When Co8PdS8 [Fm-3m] is calculated with r2SCAN, the mean Bader effective charge Q$_{B}$ of Co is 0.54 e, the mean Bader effective charge Q$_{B}$ of Pd is 0.42 e and the mean Bader effective charge Q$_{B}$ of S is -0.59 e.
We ran r2SCAN+rVV10 on monoclinic Rb$_{2}$SiTeSeS [C2/m, monoclinic] and found that its mean Bader effective charge Q$_{B}$ of Rb is 0.81 e, its mean Bader effective charge Q$_{B}$ of Si is 2.10 e, its mean Bader effective charge Q$_{B}$ of Te is -0.99 e, its mean Bader effective charge Q$_{B}$ of Se is -1.32 e and its mean Bader effective charge Q$_{B}$ of S is -1.43 e.
We ran r2SCAN on monoclinic Ag$_{2}$ZrF$_{7}$ [C2/c, monoclinic] and found that its mean Bader effective charge Q$_{B}$ of Ag is 1.09 e, its mean Bader effective charge Q$_{B}$ of Zr is 2.88 e and its mean Bader effective charge Q$_{B}$ of F is -0.72 e.
We ran r2SCAN on eta-Mo$_{6}$Fe$_{6}$C and found that its mean Bader effective charge Q$_{B}$ of Mo is 0.44 e, its mean Bader effective charge Q$_{B}$ of Fe is -0.18 e and its mean Bader effective charge Q$_{B}$ of C is -1.58 e.
We ran r2SCAN on cubic germanium monosulfide [Fm$\bar{3}$m, cubic] and found that its mean Bader effective charge Q$_{B}$ of Ge is 0.89 e and its mean Bader effective charge Q$_{B}$ of S is -0.89 e.
We ran r2SCAN+rVV10 on monoclinic KSn(C$_{2}$O$_{4}$)F [P2$_{1}$/c, monoclinic] and found that its mean Bader effective charge Q$_{B}$ of K is 0.89 e, its mean Bader effective charge Q$_{B}$ of Sn is 1.51 e, its mean Bader effective charge Q$_{B}$ of C is 1.73 e, its mean Bader effective charge Q$_{B}$ of O is -1.27 e and its mean Bader effective charge Q$_{B}$ of F is -0.79 e.
When orthorhombic VRh$_{5}$Pt$_{6}$ [Immm, orthorhombic] is calculated with r2SCAN, the mean Bader effective charge Q$_{B}$ of V is 1.42 e, the mean Bader effective charge Q$_{B}$ of Rh is 0.10 e and the mean Bader effective charge Q$_{B}$ of Pt is -0.32 e.
When Mg14CdZnO16 [P4/mmm] is calculated with r2SCAN, the mean Bader effective charge Q$_{B}$ of Mg is 1.75 e, the mean Bader effective charge Q$_{B}$ of Cd is 1.22 e, the mean Bader effective charge Q$_{B}$ of Zn is 1.30 e and the mean Bader effective charge Q$_{B}$ of O is -1.68 e.
When PbAc2Br2 [R-3m] is calculated with r2SCAN+rVV10, the mean Bader effective charge Q$_{B}$ of Pb is -2.04 e, the mean Bader effective charge Q$_{B}$ of Ac is 1.83 e and the mean Bader effective charge Q$_{B}$ of Br is -0.81 e.
When orthorhombic Sc$_{2}$PdCuIn$_{4}$ [Amm2, orthorhombic] is calculated with r2SCAN, the mean Bader effective charge Q$_{B}$ of Sc is 1.51 e, the mean Bader effective charge Q$_{B}$ of Pd is -1.27 e, the mean Bader effective charge Q$_{B}$ of Cu is -0.78 e and the mean Bader effective charge Q$_{B}$ of In is -0.24 e.
When tetragonal CrPd$_{3}$ [I4/mmm, tetragonal] is calculated with r2SCAN, the mean Bader effective charge Q$_{B}$ of Cr is 1.02 e and the mean Bader effective charge Q$_{B}$ of Pd is -0.34 e.
We ran r2SCAN on La2Ni4AsP3 [P-4m2] and found that its mean Bader effective charge Q$_{B}$ of La is 1.56 e, its mean Bader effective charge Q$_{B}$ of Ni is -0.06 e, its mean Bader effective charge Q$_{B}$ of As is -0.40 e and its mean Bader effective charge Q$_{B}$ of P is -0.82 e.